Simulation summary

Calculations on Fe$_{9}$Se$_{2}$S$_{6}$ (I4/mmm, No. 139) with SevenNet-l3i5 (machine-learned potential) yield an atomic volume of 14.5 Å^3/atom.